Computed values

Calculations on PtGa₂V₂Te₇ in P6₃/mmc with r²SCAN+D4 yield a ΔE_f of -0.48 eV/atom.